DFT results

[r2SCAN+U+rVV10] monoclinic CrP₂O₇ (No. 4): theoretical density = 3.10 g cm⁻³, energy above the convex hull of competing phases = 29 meV atom⁻¹
[r2SCAN+rVV10] trigonal potassium aluminium molybdate (No. 164): theoretical density = 3.51 g cm⁻³, energy above the convex hull of competing phases = 7 meV atom⁻¹, atomisation energy per atom = 5.74 eV/atom; vs experimental value: density 3.4 g/cm³ (X-ray density)
[r2SCAN+rVV10] monoclinic YSbSe₃ (No. 11): theoretical density = 5.24 g cm⁻³, energy above the convex hull of competing phases = 30 meV atom⁻¹, atomisation energy per atom = 4.26 eV/atom
[r²SCAN] monoclinic In₃Se₂S₂ (No. 12): theoretical density = 5.60 g cm⁻³, energy above the convex hull of competing phases = 54 meV atom⁻¹, atomisation energy per atom = 3.26 eV/atom, electronic DOS g(EF) = 0.17 per eV per atom